Computed values

[HSE06] monoclinic Rb2Be(SO4)2·2H2O (P21/c): calculated minimum direct energy gap = 6.99 eV, calculated E_g (with SOC) = 6.99 eV
[HSE06] trigonal TlY(SO4)2 (P-3m1): calculated minimum direct energy gap = 6.65 eV, calculated E_g (with SOC) = 6.35 eV, calculated minimum vertical band gap in the presence of SOC = 6.35 eV